At the HSE06+SOC level, Mg2Pb (Fm-3m) shows a undoped Seebeck coefficient with scattering by density of states (300 K) of 21 μV/K, a undoped Seebeck coefficient with scattering by density of states (600 K) of 28 μV/K and a undoped Seebeck coefficient with scattering by density of states (900 K) of 22 μV/K.
According to r2SCAN+SOC, Bi2Ge2Te5 (R3m) (remark: The undoped crystal's own electrons and holes change the coefficient by 10 μV/K or more up to 10¹⁹ per cm³ at 300 K, up to 10²⁰ at 600 K and up to 10²⁰ at 900 K, and the second set's often at heavier doping and lower temperature too. Those values, of which some even have their sign reversed, hang on the overlap, and on giving electrons and holes the same relaxation time. r2SCAN can close a real gap. HSE06 gives these bands no gap) has a undoped Seebeck coefficient (c, 300 K) of 3 μV/K, a undoped Seebeck coefficient (c, 600 K) of -36 μV/K and a undoped Seebeck coefficient (c, 900 K) of -13 μV/K.